Computed values

Within SevenNet-l3i5+D3(BJ) (machine-learned potential), RbCsSb2F8 (C2, no. 5) (remark: doubtful: it relaxed to a cell whose proportions differ from the given one's by over 8%) is found to have a volume per atom of 19.7 Å3/atom.